Crystal & Case & Theory & N(E) within ~0.4 eV of EF [states/eV per atom] & Strain-induced change in total energy [meV/atom] & Tension-positive uniaxial stress [GPa] \\
\hline
Ta3AlC2 MAX phase & +1.5% uniaxial strain along [1-100] & r2SCAN+SOC & 0.188 & 3.666 & 5.824 \\